Simulation summary

| compound | system | theory | remark | net Bader charge of the silicon atom under attack [e] | q_Bader(leaving H) [e] | Bader effective charge of the F atom originating from the molecule [e] | transferred-H Bader charge [e] |
|---|---|---|---|---|---|---|---|
| hydrogenated a-SiCN containing 39 atom % H (Si36N22C28H54 supercell) | reaction Si-H + HF → Si-F + H2 of one molecule with one Si-H bond, at one 1.5 Å bond picked for a low product, with the attacked Si bonded to 1 H, 2 N and 1 C, and the leaving H to 1 Si, with the molecule beside it, before it reacts | r²SCAN+rVV10 | the glass is a bond-switching model | 2.94 | -0.69 | -0.78 | 0.72 |